Simulation summary

## monoclinic ScAl2N3 (Cm)
DFT (PBEsol) results
average distance d_avg from Sc to the 4 nearest atoms: 2.045 Å